The 119Sn Mössbauer effect in SnP2O6 (stannous metaphosphate) in Pbca was studied in r²SCAN+rVV10, where its δ(Sn) relative to CaSnO3 or SnO2 equals 3.51 mm/s, its electric quadrupole splitting at the tin nucleus equals 1.58 mm/s, its principal EFG component Vzz at the Sn site equals -19.0 ×10²¹ V/m² and its ηQ(Sn) equals 0.17. The 119Sn Mössbauer spectrum of Ag2SnSb in C2/m was studied in r2SCAN, where its δ(Sn) relative to CaSnO3 or SnO2 equals 2.69 mm/s, its electric quadrupole splitting at the tin nucleus equals 0.75 mm/s, its principal EFG component Vzz at the Sn site equals -8.73 ×10²¹ V/m² and its ηQ(Sn) equals 0.49. The 119Sn Mössbauer effect in TmPtSn in P-62m was studied in r2SCAN, where its δ(Sn) relative to CaSnO3 or SnO2 equals 1.59 mm/s, its electric quadrupole splitting at the tin nucleus equals -0.64 mm/s, its principal EFG component Vzz at the Sn site equals 7.24 ×10²¹ V/m² and its ηQ(Sn) equals 0.68. The 119Sn Mössbauer effect in La3ScSn2 in Immm was studied in r2SCAN, where its δ(Sn) relative to CaSnO3 or SnO2 equals 1.83 mm/s, its electric quadrupole splitting at the tin nucleus equals -0.51 mm/s, its principal EFG component Vzz at the Sn site equals 6.15 ×10²¹ V/m² and its ηQ(Sn) equals 0.07. Within r2SCAN, the 119Sn Mössbauer effect in Y4SnGe2 in I-42d is found to have a δ(Sn) relative to CaSnO3 or SnO2 of 1.83 mm/s, an electric quadrupole splitting at the tin nucleus of -0.64 mm/s, a principal EFG component Vzz at the Sn site of 7.75 ×10²¹ V/m² and a ηQ(Sn) of 0.00. Within r²SCAN+rVV10, the 119Sn Mössbauer effect in CsRbSnSe2S in C2/m is found to have a δ(Sn) relative to CaSnO3 or SnO2 of 1.42 mm/s, an electric quadrupole splitting at the tin nucleus of 1.21 mm/s, a principal EFG component Vzz at the Sn site of -12.9 ×10²¹ V/m² and a ηQ(Sn) of 0.90. Within r2SCAN, the 119Sn Mössbauer spectrum of LaIr2SnP in P4/nmm is found to have a δ(Sn) relative to CaSnO3 or SnO2 of 1.62 mm/s, an electric quadrupole splitting at the tin nucleus of 0.88 mm/s, a principal EFG component Vzz at the Sn site of -10.7 ×10²¹ V/m² and a ηQ(Sn) of 0.00. The 119Sn Mössbauer spectrum of Ru2ZrSn in P4/mmm was studied in r2SCAN, where its δ(Sn) relative to CaSnO3 or SnO2 equals 1.20 mm/s, its electric quadrupole splitting at the tin nucleus equals -0.79 mm/s, its principal EFG component Vzz at the Sn site equals 9.54 ×10²¹ V/m² and its ηQ(Sn) equals 0.00. Within r²SCAN+rVV10, the 119Sn Mössbauer effect in Sn2SbTe in R-3m is found to have a δ(Sn) relative to CaSnO3 or SnO2 of 2.89 mm/s, an electric quadrupole splitting at the tin nucleus of -0.12 mm/s, a principal EFG component Vzz at the Sn site of 1.45 ×10²¹ V/m² and a ηQ(Sn) of 0.00. The 119Sn Mössbauer spectrum of Ti2AlSn in P4/mmm was studied in r2SCAN, where its δ(Sn) relative to CaSnO3 or SnO2 equals 1.50 mm/s, its electric quadrupole splitting at the tin nucleus equals 1.11 mm/s, its principal EFG component Vzz at the Sn site equals -13.4 ×10²¹ V/m² and its ηQ(Sn) equals 0.00. Within r²SCAN+rVV10, the 119Sn Mössbauer effect in Ca8SnN2 in Immm is found to have a δ(Sn) relative to CaSnO3 or SnO2 of 1.81 mm/s, an electric quadrupole splitting at the tin nucleus of -1.50 mm/s, a principal EFG component Vzz at the Sn site of 18.0 ×10²¹ V/m² and a ηQ(Sn) of 0.16. The 119Sn Mössbauer effect in Sc3RuAl3Sn2 in P-62m was studied in r2SCAN, where its δ(Sn) relative to CaSnO3 or SnO2 equals 1.73 mm/s, its electric quadrupole splitting at the tin nucleus equals 0.66 mm/s, its principal EFG component Vzz at the Sn site equals -7.98 ×10²¹ V/m² and its ηQ(Sn) equals 0.00. Within r2SCAN, the 119Sn Mössbauer effect in ScHfSnC in P6_3mc is found to have a δ(Sn) relative to CaSnO3 or SnO2 of 2.12 mm/s, an electric quadrupole splitting at the tin nucleus of 2.76 mm/s, a principal EFG component Vzz at the Sn site of -33.3 ×10²¹ V/m² and a ηQ(Sn) of 0.00. Within r2SCAN, the 119Sn Mössbauer effect in TiAgSn in P6_3/mmc is found to have a δ(Sn) relative to CaSnO3 or SnO2 of 1.65 mm/s, an electric quadrupole splitting at the tin nucleus of -0.82 mm/s, a principal EFG component Vzz at the Sn site of 9.83 ×10²¹ V/m² and a ηQ(Sn) of 0.14. The 119Sn Mössbauer effect in Ba2Sn in Pnma was studied in r2SCAN, where its δ(Sn) relative to CaSnO3 or SnO2 equals 1.92 mm/s, its electric quadrupole splitting at the tin nucleus equals -0.14 mm/s, its principal EFG component Vzz at the Sn site equals 1.58 ×10²¹ V/m² and its ηQ(Sn) equals 0.47. Within r2SCAN, the 119Sn Mössbauer spectrum of BaSn4Bi in Immm is found to have a δ(Sn) relative to CaSnO3 or SnO2 of 2.44 mm/s, an electric quadrupole splitting at the tin nucleus of 1.06 mm/s, a principal EFG component Vzz at the Sn site of -12.2 ×10²¹ V/m² and a ηQ(Sn) of 0.56. The 119Sn Mössbauer effect in Sr2Ir3Sn in R-3m was studied in r2SCAN, where its δ(Sn) relative to CaSnO3 or SnO2 equals 1.51 mm/s, its electric quadrupole splitting at the tin nucleus equals 0.61 mm/s, its principal EFG component Vzz at the Sn site equals -7.39 ×10²¹ V/m² and its ηQ(Sn) equals 0.00. The 119Sn Mössbauer effect in Ba2Sr3Al5Sn in P-6m2 was studied in r2SCAN, where its δ(Sn) relative to CaSnO3 or SnO2 equals 1.89 mm/s, its electric quadrupole splitting at the tin nucleus equals -0.42 mm/s, its principal EFG component Vzz at the Sn site equals 5.11 ×10²¹ V/m² and its ηQ(Sn) equals 0.00. The 119Sn Mössbauer effect in GaSnS2 in I4/mcm was studied in r2SCAN, where its δ(Sn) relative to CaSnO3 or SnO2 equals 3.52 mm/s, its electric quadrupole splitting at the tin nucleus equals 3.34 mm/s, its principal EFG component Vzz at the Sn site equals -40.3 ×10²¹ V/m² and its ηQ(Sn) equals 0.00. The 119Sn Mössbauer effect in Zr6Sn2P in P-62m was studied in r2SCAN, where its δ(Sn) relative to CaSnO3 or SnO2 equals 1.69 mm/s, its electric quadrupole splitting at the tin nucleus equals -0.80 mm/s, its principal EFG component Vzz at the Sn site equals 9.64 ×10²¹ V/m² and its ηQ(Sn) equals 0.00. The 119Sn Mössbauer effect in SrGaSn in P6_3/mmc was studied in r2SCAN, where its δ(Sn) relative to CaSnO3 or SnO2 equals 1.92 mm/s, its electric quadrupole splitting at the tin nucleus equals 0.72 mm/s, its principal EFG component Vzz at the Sn site equals -8.69 ×10²¹ V/m² and its ηQ(Sn) equals 0.00. Within r²SCAN+rVV10, the 119Sn Mössbauer effect in PtSnTe4 in P2/m is found to have a δ(Sn) relative to CaSnO3 or SnO2 of 2.02 mm/s, an electric quadrupole splitting at the tin nucleus of 0.48 mm/s, a principal EFG component Vzz at the Sn site of -5.38 ×10²¹ V/m² and a ηQ(Sn) of 0.66. Within r2SCAN, the 119Sn Mössbauer effect in LaY2SnC in P4/mmm is found to have a δ(Sn) relative to CaSnO3 or SnO2 of 1.72 mm/s, an electric quadrupole splitting at the tin nucleus of -0.59 mm/s, a principal EFG component Vzz at the Sn site of 7.13 ×10²¹ V/m² and a ηQ(Sn) of 0.00. Within r²SCAN+rVV10, the 119Sn Mössbauer effect in SnSbAs2 in Cm is found to have a δ(Sn) relative to CaSnO3 or SnO2 of 2.52 mm/s, an electric quadrupole splitting at the tin nucleus of 0.28 mm/s, a principal EFG component Vzz at the Sn site of -3.32 ×10²¹ V/m² and a ηQ(Sn) of 0.11. The 119Sn Mössbauer effect in BaMg2Au2Sn2 in R-3m was studied in r2SCAN, where its δ(Sn) relative to CaSnO3 or SnO2 equals 1.92 mm/s, its electric quadrupole splitting at the tin nucleus equals 0.40 mm/s, its principal EFG component Vzz at the Sn site equals -4.77 ×10²¹ V/m² and its ηQ(Sn) equals 0.00. Within r2SCAN, the 119Sn Mössbauer effect in CaAu6Sn2 in P4/mmm is found to have a δ(Sn) relative to CaSnO3 or SnO2 of 1.70 mm/s, an electric quadrupole splitting at the tin nucleus of -0.47 mm/s, a principal EFG component Vzz at the Sn site of 5.65 ×10²¹ V/m² and a ηQ(Sn) of 0.00. Within r2SCAN, the 119Sn Mössbauer effect in NdZnSn in P6_3/mmc is found to have a δ(Sn) relative to CaSnO3 or SnO2 of 1.73 mm/s, an electric quadrupole splitting at the tin nucleus of 0.42 mm/s, a principal EFG component Vzz at the Sn site of -5.08 ×10²¹ V/m² and a ηQ(Sn) of 0.00. Within r²SCAN+rVV10, the 119Sn Mössbauer effect in K3SnAs3 in Cm is found to have a δ(Sn) relative to CaSnO3 or SnO2 of 2.31 mm/s, an electric quadrupole splitting at the tin nucleus of 1.58 mm/s, a principal EFG component Vzz at the Sn site of -18.6 ×10²¹ V/m² and a ηQ(Sn) of 0.41. Within r2SCAN, the 119Sn Mössbauer spectrum of MnPt6Sn in P4/mmm is found to have a δ(Sn) relative to CaSnO3 or SnO2 of 1.41 mm/s, an electric quadrupole splitting at the tin nucleus of -0.10 mm/s, a principal EFG component Vzz at the Sn site of 1.23 ×10²¹ V/m² and a ηQ(Sn) of 0.00. The 119Sn Mössbauer effect in Na2SnIr2S6 in C2/m was studied in r2SCAN, where its δ(Sn) relative to CaSnO3 or SnO2 equals 1.74 mm/s, its electric quadrupole splitting at the tin nucleus equals -0.78 mm/s, its principal EFG component Vzz at the Sn site equals 9.14 ×10²¹ V/m² and its ηQ(Sn) equals 0.42. The 119Sn Mössbauer effect in KSnPS4 in P2_1/c was studied in r2SCAN, where its δ(Sn) relative to CaSnO3 or SnO2 equals 3.73 mm/s, its electric quadrupole splitting at the tin nucleus equals 0.66 mm/s, its principal EFG component Vzz at the Sn site equals -7.92 ×10²¹ V/m² and its ηQ(Sn) equals 0.23. The 119Sn Mössbauer effect in IrSn4 in I4_1/acd was studied in r2SCAN, where its δ(Sn) relative to CaSnO3 or SnO2 equals 2.19 mm/s, its electric quadrupole splitting at the tin nucleus equals -1.02 mm/s, its principal EFG component Vzz at the Sn site equals 11.4 ×10²¹ V/m² and its ηQ(Sn) equals 0.68.